DFT results

Ni<sub>3</sub>SnN (space group Pm-3m, #221) by DFT-LDA -> density of electronic states g(E) within roughly 0.4 eV on either side of the Fermi level 0.650 states/eV per atom
WNb (space group P2<sub>1</sub>/m, #11) by DFT (PBEsol) -> density of electronic states g(E) within roughly 0.4 eV on either side of the Fermi level 0.698 states/eV per atom, maximum zone-centre vibrational frequency of the computational cell 269.3 cm-1
Pd<sub>3</sub>In (space group Immm, #71) by r2SCAN meta-GGA -> density of electronic states g(E) within roughly 0.4 eV on either side of the Fermi level 0.473 states/eV per atom
Ta<sub>2</sub>TiCo<sub>9</sub> (space group P-3m1, #164) by r2SCAN meta-GGA -> density of electronic states g(E) within roughly 0.4 eV on either side of the Fermi level 0.897 states/eV per atom, maximum zone-centre vibrational frequency of the computational cell 301.7 cm-1, E<sub>mix</sub> (ref. TiCo<sub>3</sub> and TaCo<sub>3</sub>, both Pm-3m) 29.70 meV/atom